Within PBE+U, K2GdNb5O15 (space group Cmmm, No. 65) is found to have a net magnetization of 0.3 μB per atom.
SnSiO4 (space group C2) was studied in PBEsol, where its computed bandgap equals 2.4 eV.